Simulation summary

According to rev-vdW-DF2, SnWO5 [Pmma, no. 51] ((001) biaxial strain, ε = -1.6%) has a lattice constant a of 3.811 Å, a lattice constant b of 3.662 Å, a lattice constant c of 14.95 Å, a density of 6.088 g/cm³, a mean distance to the nearest neighbour of 1.894 Å and a shortest distance from O to its first shell of neighbours of 1.710 Å.

According to GGA-PBEsol, Ni2MnGa [Fm-3m, no. 225] ((111) biaxial strain, ε = +3%) has a lattice constant a of 5.800 Å, a density of 8.252 g/cm³, a mean distance to the nearest neighbour of 2.435 Å, a shortest distance from Ga to its first shell of neighbours of 2.432 Å, a longest distance from Ga to its first shell of neighbours of 2.537 Å and a strain normal to the (111) plane of -1.420 %. Experiment gives unstrained Ni2MnGa (L21, Fm-3m) a density of 8.13 g/cm³ (powder, X-ray density from cell 5.825 A, X-ray diffraction). Experiment gives unstrained Ni2MnGa (L2_1, Fm-3m) a = 5.805 Å (single crystal, X-ray diffraction).

At the GGA-PBE level, a two-dimensional structure of MoTe2 shows a lattice constant a of 3.567 Å, a mean distance to the nearest neighbour of 2.743 Å and a height between the outermost atoms of 3.624 Å.

According to r2SCAN meta-GGA, rock-salt CsCl [Fm-3m] (at 3 GPa) has a lattice constant a of 6.678 Å, a density of 3.756 g/cm³, a mean distance to the nearest neighbour of 3.339 Å, a shortest distance from Cl to its first shell of neighbours of 3.339 Å, a longest distance from Cl to its first shell of neighbours of 3.339 Å and a change in volume of -13.29 %. As measured, CsCl (halite type, Fm-3m) at ambient pressure has a density of 3.23 g/cm³ (high-temperature phase). As measured, CsCl (rock-salt, Fm-3m) at ambient pressure has a = 7.1 Å (high-temperature phase, above 445 C).